First-principles data

The band of the umbrella of CH3 bonded to Si (3 modes per cell) at the reacting site before the step O-SiMe3* + TiCl4 → O-TiCl3* + SiMe3Cl (earlier: SiMe3(NMe2) binds at O-H and loses NMe2 as HNMe2) on hydroxylated α-Al2O3(0001), with 15.3 bridging OH per nm² (1.4 nm² cell) was studied in r2SCAN+rVV10 (remark: such values missed their lab check in r2SCAN+rVV10), where its intensity-weighted mean harmonic frequency equals 1246 cm^-1 and its ν̃_harm with H replaced by ²H equals 992 cm^-1.

Within r²SCAN, an In atom (bonded to 6 O; 3.71 Å from the defect) at interstitial H (charge -1; as H on metal; nearest metals In at 1.8 Å, In at 2.0 Å, Zn at 2.5 Å, Zn at 2.7 Å and In at 2.9 Å) in amorphous In-Ga-Zn oxide (In:Ga:Zn = 5:1:3) (remark: not checked against measurements; a learned potential made the glass; usually not the lowest form at this charge; without the cell's charged background, about 0.2 eV higher per unit of positive charge; with the core hole its sign may differ) is found to have an initial-state In 1s core-level binding energy shift relative to the In average in the defect-free film of -0.25 eV and an In 1s BE shift (initial state only, same atom, defective minus pristine) of -0.06 eV.

An O atom (bonded to 3 In; 3.14 Å from the defect) at an O vacancy holding one H (charge +1; as H on metal; the missing O was bonded to 4 In; nearest metals In at 2.0 Å, In at 2.3 Å, In at 2.4 Å, In at 2.8 Å and In at 4.0 Å) in In2O3 in the amorphous phase was studied in LAK on r2SCAN geometries (remark: such values missed their lab check; a learned potential made the glass), where its C_Q (e²qQ/h) of ¹⁷O equals 5.11 MHz.

the reaction SiH3N(CH3)2* → SiH2N(CH3)2* + H* on Si-terminated IrSi(011) (axes b < a < c) precovered with 5.1 F per nm² (1.57 nm² cell) was studied in harmonic transition-state theory on RPBE//rev-vdW-DF2 (remark: any barrier to entering the layer is left out; only an estimate, as no saddle converged; may be too fast, as any rise to the separated fragments isn't counted), where its log10 γ (reaction probability per gas-phase collision with the surface, no blocking by the layer, 300 °C) equals -6.2.

An O atom (bonded to 2 Si at 1.61 to 1.63 Å with an angle of 147°; 2.5 Å from the defect's centre; 1.0 Å into the amorphous SiO2 from the Si0.75Ge0.25/SiO2 interface at the channel's upper face) at an O vacancy with added F (charge +1; at the Si0.75Ge0.25/SiO2 interface at the channel's upper face) in a stack of HfO2/SiO2/Si0.75Ge0.25(001) (channel strained to Si) was studied in PBEsol ΔSCF on HSE06 geometries (remark: atoms' shifts narrowly missed their lab check; one small model of the interface; the alloy is an ordered stand-in), where its O 1s binding energy shift with respect to the average peak position within the amorphous SiO2 on top of the channel without the defect equals 0.07 eV, its initial-state effect on the O 1s core-level shift relative to the mean O 1s line of pristine amorphous SiO2 on the channel's upper face equals 0.65 eV and its ΔE_FS(O 1s) relative to the mean line in defect-free amorphous SiO2 on the channel's upper face equals -0.58 eV.

Within transition-state theory with Eckart tunneling on PW6B95-D3(BJ)//ωB97X-D3(BJ), the gas-phase abstraction Pt(CH3)2(CO)2 + Cl → Pt(CH2)(CH3)(CO)2 + HCl (remark: not checked against measurements; overstated, as the saddle lies below the reactants) is found to have a log₁₀ of the second-order rate constant (cm³ molecule⁻¹ s⁻¹) in the infinite-pressure limit at 100 °C of -9.4, a log₁₀ of the second-order rate constant (cm³ molecule⁻¹ s⁻¹) in the infinite-pressure limit at 200 °C of -9.4, a log₁₀ of the second-order rate constant (cm³ molecule⁻¹ s⁻¹) in the infinite-pressure limit at 300 °C of -9.4 and a log₁₀ of the second-order rate constant (cm³ molecule⁻¹ s⁻¹) in the infinite-pressure limit at 400 °C of -9.5.

Within LAK ΔSCF on r2SCAN geometries, an O atom (neighbours Zn at 1.92 Å (which has 4 O), Ga at 1.99 Å (5 O), Ga at 2.09 Å (6 O), In at 2.18 Å (6 O)) in amorphous In-Ga-Zn oxide (In:Ga:Zn = 1:2:1) (defect-free, quenched sample 8) (remark: not checked against measurements; a learned potential made the glass) is found to have an O 1s core-level binding energy shift relative to the O average in the defect-free film of -0.29 eV.

Within optB88-vdW//rev-vdW-DF2, the reaction Ni(tmeda)Cl2(g) + 4/7 N2O(g) → Ni(s) + 6/7 tmeda(g) + 2/7 HCN(g) + 4/7 CO(g) + 4/7 N2(g) + 2 HCl(g) (tmeda: tetramethylethylenediamine) (remark: this method missed its lab check, putting depositions too far uphill) is found to have a reaction energy (electronic) of 0.84 eV, a Gibbs free energy of reaction at 200 °C and 1 bar partial pressure of each gas of -1.62 eV, a Gibbs free energy of reaction at 300 °C and 1 bar partial pressure of each gas of -2.05 eV and a Gibbs free energy of reaction at 400 °C and 1 bar partial pressure of each gas of -2.48 eV.

Within RPBE, Mg substituting for Si at the (131) twin boundary in C54 TiSi2 (1.37 solute atoms per nm², with a the shortest axis and c the longest) (remark: not checked against measurements) is found to have an E_seg at the most stable site vs. the same site type in bulk TiSi2 (negative if bound) of -0.65 eV.

an extra V atom in amorphous Ru37Ta37N26 (relaxed from the largest voids, mean over sites) was studied in PBEsol on r2SCAN geometries (remark: not checked against measurements; a learned potential made the glass), where its heat of solution relative to bulk V equals -0.35 eV.

the aqueous reaction H2O2 + H16GeO2Si9 (SMILES O[Si]1(O)[SiH]2[SiH2][SiH]3[SiH2][SiH]([SiH2]2)[SiH2][GeH]1[SiH2]3) → H2O + H16GeO3Si9 (SMILES O[Si]1(O)[O][GeH]2[SiH2][SiH]3[SiH2][SiH]([SiH2][SiH]1[SiH2]3)[SiH2]2) (un-ionized molecules at 1 M in pure water, without explicit solvation) was studied in PBE0-D3(BJ)/SMD//B3LYP-D4 (remark: checked against only a few measurements), where its Gibbs free energy of reaction at 25 °C equals -424.8 kJ mol⁻¹.

Within r2SCAN on r2SCAN+rVV10 geometries, a Nb atom (in Cl3Nb; bonded to 3 Cl, and to 2 O of the surface) of the adsorbed product of the step O-H* + O-NbCl4* → (O)2NbCl3* + HCl (earlier: NbCl5 binds at O-H and loses Cl as HCl) on amorphous SiO2 with 4.1 OH per nm² (coverage 0.69 per nm²) (remark: one small patch, and a learned potential made the glass; the surface is metastable, as it has a lower form; the product may have lower forms; less sure, as electrons probably drifted into a level that the hole pulls down) is found to have a Bader charge of Nb with the core hole (hole charge included) of 2.39 e and a Bader electrons gained by the adsorbate upon core-hole creation (overestimates the charge transfer) of 0.52.

Within r²SCAN, dissolved Si in cubic CHf (#225) (rich limits from the elemental reference phases or the onset of spontaneous vacancy formation, neglecting secondary compound phases) (remark: this method missed its lab check; this route is in doubt) is found to have an equilibrium activation energy Q for diffusion via Hf vacancies in the Hf-rich limit, measured from its lowest-energy site of 13.50 eV and an equilibrium activation energy for diffusion by the Hf vacancy mechanism, relative to its most stable site (C-rich limit) of 9.17 eV.

Within PBEsol on r2SCAN+rVV10 geometries, CaTiO3 (perovskite, 8 f.u. cell, 6 Sr in place of Ca, 6 Hf in place of Ti) (single SQS, zero stress, space group P1, pseudocubic axes with a ≤ b ≤ c) (remark: not checked against measurements) is found to have a site-averaged aa component of the O Born effective charge tensor of -2.80 e, a mean Born charge of oxygen in the b direction of -2.80 e and a mean oxygen Born dynamical charge along c of -2.75 e.

Within RPBE//r2SCAN+rVV10, the reaction C2H5* + H* → C2H6(g) (recombinative desorption) at two top atoms that face each other across a trough (In-C2H5 and Sb-H) on InSb (110) surface, otherwise clean (A = 1.80 nm² per surface cell) (remark: r2SCAN+rVV10 missed its lab check on barriers) is found to have an activation barrier of 0.87 eV and a backward barrier from the adsorbed products of 2.20 eV.

N-on-O substitutional defect near the amorphous SiO2/amorphous InGaZnO4 heterointerface (1.3 angstroms inside the InGaZnO4 (amorphous) from interface 1) was studied in r²SCAN (remark: one site in one model; one charge is only metastable; the glass itself may hold the carrier; includes a wider rearrangement of the stack; an unsure charge correction; the same calculation in HSE06 missed its lab check), where its (+5/+4) charge transition level above the a-InGaZnO4 VBM equals 1.96 eV.

the Si–O bond-breaking reaction of the SiO2 model cluster Si(OSiH3)(OH)2-OH with HF and HCl in water (second alternative pathway (not the lowest found), associative, +3 explicit H2O, 1 M etchant preassociated) was studied in ωB97M-V/SMD//B3LYP-D4 (remark: this method missed its lab check), where its ΔG‡(25 °C, largest rise from reactants or any earlier minimum) equals 58.3 kJ mol⁻¹.

monoclinic ZrO2, space group P21/c, doped with holmium (12.5% of cation sites) and containing 3.12% compensating oxygen vacancies (fully relaxed, single Zr28Ho4O62 SQS) was studied in r2SCAN+rVV10, where its CN_eff(Ho) equals 6.6, its average bond distance of Ho to its bonded neighbors equals 2.280 Å, its CN_eff(Zr) equals 6.5, its average bond distance of Zr to its bonded neighbors equals 2.136 Å, its CN_eff(O) equals 3.4 and its average bond distance of O to its bonded neighbors equals 2.148 Å.

Within HSE06, rhenium on the gallium site (ReGa) in zinc blende GaP (total spin moment of 0 μB in the 0 charge state and 1 μB in the -1 charge state) (remark: such barriers missed their lab check, and real ones can be far lower) is found to have an activation barrier for capture of an electron at charge 0, Marcus model of 0.12 eV.

the wet-etch reaction in which liquid water breaks the Si-Si bond of silicon modeled as a SiH2(SiH3)-SiH3 cluster (+4 explicit H2O, pure H2O, direct, no adduct) was studied in ωB97M-V/C-PCM//B3LYP-D4 (remark: this method missed its lab check; the change with temperature is unreliable), where its log10 k (Eyring, per bond, k in s⁻¹, 80 °C, pure water) equals -9.6 and its log10 k (Eyring, per bond, k in s⁻¹, 160 °C, pure water) equals -7.0.

A surface Ge atom (bonded to 3 Ge, and to W of the adsorbate; 0.4 Å below the adsorbate-free surface's top heavy atom; one of 2 alike) beside the adsorbed product of the step WF5* → WF4* + F* (earlier: WF6 dissociates at its bond to F) on Ge(100)-p(2×2) (clean, buckled dimers) (surface coverage 0.78 nm⁻²) was studied in PBEsol ΔSCF on r2SCAN+rVV10 geometries (remark: its lab check passed, but had no case like this; a 3p hole stands in for the 3d one; the product may have lower forms; less sure, as electrons probably drifted into a level that the hole pulls down), where its Ge 3d5/2 core-level binding energy (CLBE, from the surface's pre-adsorption vacuum level, aligned to one measured peak) equals 33.59 eV and its binding energy offset of the germanium 3d5/2 photoemission peak from the substrate's own peak equals -0.23 eV.

Within r²SCAN, Si2N2O (Cmc21) (sinoite structure, axes c < b < a, in tension along [100], other stresses relaxed) (remark: this method missed its lab check; in r2SCAN an instability sets in before the peak) is found to have a theoretical tensile strength, taken at the first true-stress peak of 73.6 GPa and a normalised ideal strength σ_id/E of 0.249.

Rhodium on the silicon site (RhSi) in beta-N4Si3 (net charge -1, spin quantum number 1, approx. C1 local symmetry) was studied in PBEsol on HSE06 geometries, where its summed spin population Σρ(N) equals 0.74 electrons, its summed spin population Σρ(Rh) equals 1.12 electrons and its summed spin population Σρ(Si) equals 0.14 electrons.

Within r²SCAN, the fluorine-boron pair (F(i)–B(Ga)) in hexagonal GaN (charge -1, C3v symmetry, local vibrational mode: the 6th highest of 7, 2-fold degenerate, in a phonon gap) (remark: its lab check passed, but had no case like this) is found to have a harmonic wavenumber of 460 cm^-1 and a harmonic wavenumber ν̃ after ¹¹B → ¹⁰B isotope substitution of the defect boron atom of 464 cm^-1.